When CuPt3Au3In3 [P3m1] is calculated with DFT-LDA, the computed band gap is 0.00 eV.